First-principles data

tetragonal F4 Mg1 Zn1 (No. 141) was studied in DFT-PBE (remark: doubtful), where its harmonic mean of the directional hole effective masses equals 2.381 mₑ.
Within revTPSS, trigonal C1 N2 Zr3 (No. 164) (+2.25% uniaxial strain along [1-100]) is found to have a D(E) averaged from about 0.2 eV below to about 0.2 eV above EF of 0.291 states/eV per atom.
Within DFT-PBE, rhombohedral Mn1 O3 Zr1 (No. 161) is found to have a volume of 12.3 A^3/atom.
NdLaCrGa6 (F-43m) was studied in DFT-PBE, where its net spin moment equals 0.58 Bohr magnetons per atom.
WMoO6 (Amm2) (at 4.5 GPa) was studied in vdW-DF2, where its theoretical energy gap equals 1.16 eV.
Within DFT (r2SCAN), cubic Cs2 F6 Pd1 (No. 225) is found to have a ΔHf of -2.37 eV per atom.
Within DFT-PBEsol, tetragonal Al1 Cu1 Ni1 Ti1 (No. 99) (-1.2% biaxial strain in the (001) plane) is found to have a volume of 12.8 A^3/atom.
orthorhombic Au1 Pd1 Sn8 (No. 21) (+1% biaxial strain in the (001) plane) was studied in DFT-PBE (remark: doubtful), where its strain energy per atom equals 1.401 meV/atom.